{"formula": "Au₃Pd", "sg": "#25", "xc": "PET-OMat-S (machine-learned potential)", "average volume per atom [Å3/atom]": 17.3}